Computed values

thermal ALD of MoSi2 on the Si-terminated (112) face of MoSi2 in its tetragonal structure (MoCl4 pulse, then Si2Cl6 pulse, then H2 pulse), doses: 10 Pa for 2 s then 100 Pa for 10 s then 100 Pa for 10 s, with 5 s purges by a mean-field microkinetic model on RPBE//rev-vdW-DF2 (worse than guessing on published processes) (remark: this model missed its lab check; some by-products' volatility is assumed; etching; that may be false, as this functional puts deposition too far uphill; etching may be this functional's error) -> net Mo loading per cycle at T = 400 °C -0.21 atoms/nm², net Si loading per cycle at T = 400 °C -0.43 atoms/nm²
a free-standing (10-10) film of 6 cation layers cut from wurtzite (P63mc) GaN, 2×1 cell, with 5 H2O taken up on each face per 33 Å² cell by r²SCAN on r²SCAN+rVV10 geometries (remark: not checked against measurements; some molecules are loosely bound and turn easily; sensitive to the arrangement of H) -> magnitude of the vacuum-level step across the film 0.02 eV